Task: estimate the r2SCAN+rVV10 result for a freestanding (100)-oriented monoclinic HfO₂ (P21/c) thin film with a thickness of 6 cation layers (1 O replaced by NH on each surface per 27 Å² cell) (remark: not checked against measurements).
Answer: cation layer 1 effective coordination number (layers numbered from the surface, mean of top and bottom) 5.6, cation layer 2 effective coordination number (layers numbered from the surface, mean of top and bottom) 6.5 and cation layer 3 effective coordination number (layers numbered from the surface, mean of top and bottom) 6.8

Q: What does r2SCAN+rVV10//rev-vdW-DF2 give for the reaction Al(acac)(CH3)2* → Al(acac)(CH3)* + CH3* on Al-terminated RuAl(100) (acac: acetylacetonate) (remark: the same calculation in rev-vdW-DF2 missed its lab check; no saddle, as the path falls straight to the products)?
A: The maximum energy along the proposed reaction path, relative to the adsorbed reactant is 0.34 eV and the E_max of the proposed path vs. gas-phase reactant is -2.31 eV.

Q: What does HSE06-D3(BJ)//r2SCAN+rVV10 with a ωB97M-V cluster correction give for the reaction N-SiH2(NEt2)* + H → N-SiH2* + HNEt2 (ligand's removal by a hydrogen atom; following N-H* + SiH2(NEt2)2 → N-SiH2(NEt2)* + HNEt2; the grafted Si is bonded to one NH of the surface) on β-Si₃N₄(0001) terminated with 6.0 NH₂ and 6.0 NH groups per nm² (surface cell area 1.50 nm²) (remark: not checked against measurements; the saddle covers only part of the step)?
A: The E_a from the adsorbed state is 0.52 eV and the TS energy vs. separated reactants is 0.59 eV.

Task: estimate the DFT (r2SCAN) result for K interstitial in a-ZrO₂ (defect charge +1, ensemble average over cells) (remark: a learned potential made the glass).
Answer: K Bader charge, initial configuration of migration 0.80 e, net spin moment at the start of migration 0 μ_B, d_NN(K) in the initial state of migration 2.43 Å and E_strain of the glass (initial state of migration) 0.61 eV

Q: What does PBE0-D3(BJ)//ωB97X-D3(BJ) give for the gas-phase dissociative ionization e⁻ + MoCpH2 → MoH2⁺ (rearranged) + Cp + 2 e⁻ (remark: not checked against measurements)?
A: The thermochemical reaction threshold ΔE(0 K) is 10.47 eV.

Q: What does r2SCAN+rVV10//rev-vdW-DF2 give for the reaction AlH3(N(CH3)3)* → AlH3* + N(CH3)3* on Al/Ni-terminated NiAl(110) precovered with 3.2 CH2CHCH2 per nm² (0.94 nm² cell) (remark: the same calculation in rev-vdW-DF2 missed its lab check on clean surfaces' barriers; only an estimate, as no saddle converged)?
A: The energy barrier for the surface reaction from the adsorbed initial state is 0.58 eV and the transition-state level on the energy profile, with the gas-phase reactant as zero is -1.28 eV.

Q: What does DFT (PBEsol) give for wurtzite GaN with Zn on 8.33% of the cation sites and Si on 8.33% of the cation sites ((0001) film at -2% biaxial strain, one quasi-random Ga40Zn4Si4N48 cell) (remark: not checked against measurements)?
A: The k_t² is 0.6 %.

Q: What does rev-vdW-DF2 give for the solid phase of Ga(NH₃)Cl₃ (molecular crystal, space group Pbca, 8 formula units per primitive cell, hypothetical packing copied from the Al analogue) (remark: this method missed its lab check on differences between like compounds; melting and decomposition are ignored; a free molecule has an imaginary mode; this functional's sublimation energies depend on the pseudopotentials)?
A: The vapour pressure at 25 °C expressed as log₁₀(p/Pa) is -3.6, the vapour pressure at 100 °C expressed as log₁₀(p/Pa) is 0.1, the vapour pressure at 150 °C expressed as log₁₀(p/Pa) is 1.8, the vapour pressure at 200 °C expressed as log₁₀(p/Pa) is 3.1 and the temperature for a sublimation pressure of 1 Torr is 434 K.

Q: What does r2SCAN on r2SCAN+rVV10 geometries give for a C atom (in a molecule with no bond to the surface; bonded to 3 H and C; 3.5 Å above the adsorbate-free surface's top heavy atom; one of 2 alike) of intact adsorbed (3-aminopropyl)triethoxysilane on amorphous SiO2 with 4.1 Si-CH3 per nm² (coverage 0.69 per nm²) (remark: one small patch, and a learned potential made the glass)?
A: The ground-state Bader charge of C is 0.00 e, the Bader charge on core-ionised C, counting the hole's positive charge is -1.10 e, the Bader electron gain ΔN of the adsorbate in response to core ionization (overestimates the transferred charge) is 0.04 and the peak-to-peak variation of the initial-state carbon 1s shift among like atoms is 0.06 eV.

Task: estimate the transition-state theory on PBEsol with r2SCAN+rVV10's prefactor result for a single Mo adatom on Ta(110) with Ru in a quarter of its top layer (remark: not checked against measurements; the added element's arrangement is assumed; the prefactor is assumed, and may be tenfold off).
Answer: k_ex per path, adatom ↔ surface atom (T = 25 °C) 1.4e-07 s⁻¹, k_ex per path, adatom ↔ surface atom (T = 100 °C) 0.0012 s⁻¹, k_ex per path, adatom ↔ surface atom (T = 250 °C) 38 s⁻¹ and k_ex per path, adatom ↔ surface atom (T = 400 °C) 12000 s⁻¹

Task: estimate the r2SCAN-D4//ωB97X-D3(BJ) result for the gas-phase ion-pair formation e⁻ + Fe(CO)3(CNMe) → Fe(CO)2(CNMe)⁻ + CO⁺ + e⁻ (CNMe: methyl isocyanide) (remark: not checked against measurements; the double hybrid and the other functionals disagree; a ground state's spin is unsure).
Answer: thermochemical reaction threshold ΔE(0 K) 13.97 eV

Q: What does r2SCAN + Boltzmann transport with a constant mean free path give for hexagonal Laves phase LaOs₂ (crystal structure from r2SCAN) (remark: this method missed its lab check; the bands' parts of the mean Hall coefficient nearly cancel, so unequal scattering could change even its sign)?
A: The apparent Hall density at T = 295 K based on the magnitude of the average R_H is 16.0 ×10²² cm⁻³ and the Hall mobility per nanometre of carrier mean free path (T = 295 K) is 0.320 cm2/V·s.

Q: What does DFT (r2SCAN) give for an In atom (neighbours O at 2.09, 2.09, 2.09, 2.16 and 2.29 Å; nearest metal In at 3.22 Å; 3.16 Å from the defect) at an O vacancy holding one H (charge 0; as H on metal; the missing O was bonded to 1 In and 2 Zn; nearest metals Zn at 1.8 Å, Zn at 2.0 Å, In at 2.1 Å, In at 3.2 Å and Zn at 3.3 Å) in a-In-Zn-O (cation ratio In:Zn = 1:2) (remark: not checked against measurements; a learned potential made the glass; it may ionize in a larger cell; this method's Ga and In couplings were 30 to 70% too small in two measured radicals; the isotropic part lacks core polarization; this form is never the stable one in HSE06)?
A: The ¹¹⁵In Fermi contact hyperfine coupling is 147 MHz, the ¹¹⁵In hyperfine coupling tensor principal component (smallest in magnitude) is 144 MHz, the second-strongest principal hyperfine coupling to the indium-115 nucleus is 144 MHz and the principal hyperfine parameter A_ii of ¹¹⁵In (largest in magnitude) is 153 MHz.

Q: What does rev-vdW-DF2 give for the reaction OSiO* → SiO* + O* on Co/Si-terminated CoSi(100) (remark: this method missed its lab check)?
A: The energy barrier for the surface reaction from the adsorbed initial state is 0.89 eV.

Task: estimate the DFT (PBEsol) result for randomly placed interstitial C atoms in Co [P63/mmc] (12.0 per 100 lattice sites, begun with parallel moments).
Answer: typical d_NN(C–C) 2.70 Å, typical distance d(C–Co) to the closest Co atom 1.82 Å and typical d_NN(Co–Co) 2.41 Å

Q: What does r2SCAN+rVV10 give for MoO2Cl2 adsorbed on a full inhibitor layer of trimethoxy(propyl)silane (bound by Si(nPr)(OMe)3 + H* → SiC5H13O2* + CH4O; 2.0 per nm²), less one molecule per cell, on a-TiO₂ (4.1 OH/nm²) (1.46 nm² surface unit cell) (remark: not checked against measurements; one patch of a glass that a learned potential made)?
A: The adsorption energy of the intact molecule, negative when bound is -1.25 eV.

Q: What does RPBE//rev-vdW-DF2 give for the elementary step CH₃CH₂CH₂CH₃* + * → CH₃CH₂CH₂CH₂* + H* on Mo(110) (remark: not checked against measurements)?
A: The ΔE of reaction with adsorbates at infinite separation is -0.42 eV.

Task: estimate the DFT (r2SCAN) result for Ga segregated at the Σ5 (310)[001] symmetric tilt grain boundary in fcc Ag (A = 1.07 nm² per solute) (remark: only its sign was checked against measurements).
Answer: change in Griffith work of interfacial separation per solute atom (Rice-Wang, negative if embrittling), solute at the energetically preferred site on either fracture surface 0.00 eV and ΔW_sep per unit area with the solute on its preferred fracture surface, at the most stable site 0.00 J/m^2

Q: What does LAK ΔSCF on r2SCAN geometries give for a Ga atom (with a share of the trapped electrons; neighbours O at 1.86, 1.89 and 1.92 Å; nearest metal Zn at 2.69 Å; 1.62 Å from the defect) at an O vacancy (charge 0; the missing O was bonded to 1 Ga and 3 Zn; nearest metals Ga at 1.6 Å, Zn at 1.8 Å, Zn at 1.8 Å, Zn at 3.1 Å and Ga at 3.4 Å) in a-InGaZnO₄ cooled at a rate of 3 × 10¹² K/s (remark: not checked against measurements; a learned potential made the glass)?
A: The ΔE_B(Ga 2p) with respect to the pristine-film Ga average is -0.53 eV.

Q: What does r2SCAN-D4/SMD//B3LYP-D4 give for the aqueous cleavage of the Si-O bond of SiH(OSiH3)2-OSiH3 (a cluster model of hydrogen silsesquioxane) by F⁻ (3 further explicit waters, etchant at 1 mol/L, associative path) (remark: this method missed its lab check)?
A: The ΔG‡ at 25 °C (maximum rise in G from the reactants or any prior minimum) is 61.3 kJ mol⁻¹ and the log10 of the Eyring rate constant per bond (s⁻¹) at 25 °C and 1 M etchant is 2.0.

Q: What does HISS give for a Si dangling bond (backed by three Si, a model of the Pb1 centre) with added OH near the interface of SiO₂ on (001)-oriented Si (distance from interface 2 into the Si: 0.7 Å) (remark: one site in one model; the site was built around H, so may be tight; a lower structure may be missing; not checked against measurements)?
A: The passivation reaction energy (negative if exothermic) exchanging atoms with O2 molecules and H2 molecules (Fermi level at mid-gap of Si) is -4.48 eV and the E(products) − E(reactants) for passivation by H₂O yielding 1/2 H₂, with ε_F at silicon midgap is -1.72 eV.

Task: estimate the B2GP-PLYP-D3(BJ)//ωB97X-D3(BJ) result for the gas-phase ion-pair formation e⁻ + Ge(OMe)3 → Ge(OMe)2⁻ + OCH3⁺ (rearranged) + e⁻ (remark: not checked against measurements).
Answer: thermochemical reaction threshold ΔE(0 K) 8.52 eV

Task: estimate the r2SCAN ΔSCF on r2SCAN+rVV10 geometries result for a C atom (bonded to H and 2 C, and to Si and Co of the surface; one of 6 alike) of intact adsorbed benzene on clean CoSi₂(111) with the surface stacking sequence Si/Co/Si (surface coverage 0.91 nm⁻²) (remark: not checked against measurements).
Answer: core-level C 1s binding-energy shift (relative to C bonded to H and 2 C in gaseous C6H6, after adding the adsorbate-free surface's work function) -0.21 eV, initial-state part of the C 1s shift (relative to C bonded to H and 2 C in gaseous C6H6, after adding the adsorbate-free surface's work function) 2.77 eV and final-state (screening) part of the C 1s shift (relative to C bonded to H and 2 C in gaseous C6H6, after adding the adsorbate-free surface's work function) -2.98 eV

Task: estimate the B3LYP-D4/C-PCM result for the sixth transition state in the aqueous cleavage of the Si-N bond of Si(NH2)2F-NHSiH3 (a cluster model of silicon nitride) by water (4 further explicit waters, in pure water, associative path; at this point: Si-N breaks).
Answer: Si–N_LG distance (LG: leaving group) 2.571 Å and imaginary frequency (absolute value) 32 cm^-1

Q: What does PW6B95-D3(BJ)//ωB97X-D3(BJ) give for the pre-reaction complex of the gas-phase ligand exchange RuCl₄ + SiH₃N(CH₃)₂ → Ru(N(CH₃)₂)Cl₃ + SiH₃Cl (S = 0) (remark: not checked against measurements; a ground state's spin is unsure)?
A: The enthalpy at 298 K with respect to the infinitely separated reactants is -81.5 kJ mol⁻¹.

Task: estimate the r2SCAN on r2SCAN+rVV10 geometries result for a Ru atom (in C10H9Ru; bonded to 10 C) of the adsorbed product of the step RuCp2 → C10H9Ru* + H* (RuCp2 dissociates at a C-H bond of a ring) on Ir(111)-(2×2) with 0.25 ML of O in fcc sites (surface coverage 0.98 nm⁻²) (remark: the product may have lower forms).
Answer: ground-state Bader charge of Ru 0.59 e, Bader charge on core-ionised Ru, counting the hole's positive charge 0.34 e and Bader electron gain ΔN of the adsorbate in response to core ionization (overestimates the transferred charge) 0.66

Q: What does HSE06 + transition-state theory with r2SCAN prefactors give for an O vacancy in amorphous In-Ga oxide (In:Ga = 1:2) (180-atom sample no. 2) (remark: a learned potential made the glass; not checked against measurements; corrected for the glass's own relaxation)?
A: The log10 of the defect diffusion coefficient in cm²/s at 100 °C, with the Fermi level at the CBM and trapping at charge 0 is -23.3, the log10 of the defect diffusion coefficient in cm²/s at 200 °C, with the Fermi level at the CBM and trapping at charge 0 is -18.7, the log10 of the defect diffusion coefficient in cm²/s at 300 °C, with the Fermi level at the CBM and trapping at charge 0 is -15.7 and the log10 of the defect diffusion coefficient in cm²/s at 400 °C, with the Fermi level at the CBM and trapping at charge 0 is -13.5.

Task: estimate the rev-vdW-DF2 result for an ordered monolayer of the carboxylic acid C12H24O3 (R-COOH → RCOO* + ½ H2, R = 11-hydroxyundecyl) on adsorbate-free Ru(0001) surface (5.29 molecules/nm², 1 per cell) (remark: not checked against measurements).
Answer: energy of reaction per attached molecule starting from the unfunctionalised substrate and the gas (negative if downhill) -2.18 eV, grafting energy per unit area from the vapour onto the ungrafted surface (negative = favourable) -11.5 eV/nm² and substrate work function before coating 5.35 eV

Task: estimate the r2SCAN on r2SCAN+rVV10 geometries result for a surface Si atom (bonded to 3 Ni, and to 2 O of the adsorbate; 0.3 Å above the adsorbate-free surface's top heavy atom) beside reacted O3 (split into O (on Si) and 2 × O (on Ni and Si)) on bare (010) surface of NiSi (space group Pnma, b < a and b < c) (surface coverage 0.89 nm⁻²) (remark: the thin slab distorts; the surface is metastable, as it has a lower form; other products may be lower).
Answer: ground-state Bader charge of Si 1.76 e and Bader charge on core-ionised Si, counting the hole's positive charge 1.23 e

Q: What does DFT (r2SCAN) give for a Mn-for-Al substitution (MnAl) in aluminum nitride (defect charge +2, spin magnetic moment 2 μ_B)?
A: The Mn self-force constant along the softest principal axis is 26.6 eV/Å², the intermediate principal on-site spring constant k_mid of manganese is 31.0 eV/Å² and the on-site force constant of Mn along the stiffest direction is 31.0 eV/Å².

Q: What does r2SCAN + T-matrix and Boltzmann transport give for a Be-for-Si substitution (BeSi) in zinc-blende GeSi [F4̄3m] (ordered host, defect in charge state -2, excluding free-carrier scattering) (remark: this method missed its lab check on dopants that give free carriers; the change in the bonds probably reaches beyond the atoms calculated; the real, disordered material conducts heat much less well)?
A: The lattice thermal conductivity at 300 K for a defect concentration of 1 × 10¹⁷ cm⁻³ is 128 W m-1 K-1, the 300 K lattice thermal conductivity at a defect density of 1E18 cm-3 is 127 W m-1 K-1, the lattice thermal conductivity κ_l (300 K, 1e19 defects/cm³) is 123 W m-1 K-1, the lattice thermal conductivity at 300 K for a defect concentration of 1 × 10²⁰ cm⁻³ is 97.3 W m-1 K-1 and the 300 K lattice thermal conductivity at a defect density of 1E21 cm-3 is 42.9 W m-1 K-1.

Task: estimate the HSE06//r2SCAN+rVV10 result for rearranged OH-terminated amorphous Al₂O₃ after adsorption of 1.8 HCl/nm² (surface unit cell of 1.11 nm²) (remark: a rebuilt layer, which a real surface needn't reach; one patch of a glass that a learned potential made).
Answer: highest occupied state of the slab's upper half relative to the vacuum level -7.37 eV and vacuum-referenced CBM projected on the upper half of the slab -2.02 eV